DFT results

BeTe (F-43m), temperature: 900, bands: hse06, carriers: electrons, doping: 19 / phonons at Γ and the response to a field (r²SCAN+rVV10) / static permittivity, as AMSET was given it: 8.1 / polar phonon's effective energy: 62 meV